Calculated properties

Na2CoRuO4 (space group C2/m), (010) surface, 7.6 Å film by PBE -> work function φ 3.4 eV
tetragonal RuNiSi<sub>2</sub> (space group P4/mmm), (110) facet, 4.1 Å slab by r²SCAN -> work function φ 5.0 eV
orthorhombic PtSi (space group Pnma), (001) facet, 5.9 Å slab by rev-vdW-DF2 -> work function φ 4.9 eV; vs measured: PtSi (Pnma): work function = 4.97 eV
orthorhombic PtCuSn<sub>2</sub> (space group Pnnm), (010) facet, 7.0 Å slab by LDA -> work function φ 4.4 eV
tetragonal RuNiAl<sub>2</sub> (space group P4/mmm), (110) facet, 4.2 Å slab by PBEsol -> work function φ 4.9 eV
orthorhombic IrPtGe<sub>2</sub> (space group Pmn2<sub>1</sub>), (100) facet, 3.7 Å slab by LDA -> work function φ 5.0 eV
tetragonal CoNiAl<sub>2</sub> (space group P4/mmm), (110) facet, 8.2 Å slab by PBEsol -> work function φ 4.7 eV
hexagonal MnTe, (11-20) facet, 8.4 Å slab by PBEsol (remark: not the ground state) -> work function φ 4.7 eV; vs measured: MnTe (P63/mmc): work function = 5.14 eV (film, UPS)